Task: estimate the LDA+U result for a Co dopant on an Al site (Co_Al) in rhombohedral AlF₃ (1 in 8).
Answer: total spin magnetic moment of the cell 4 μ_B and maximum spin magnetic moment on a single atom 3.227 μ_B

Q: What does optB88-vdW give for Ga [Cmce]?
A: The D(E) averaged from about 0.4 eV below to about 0.4 eV above EF is 0.255 states/eV per atom.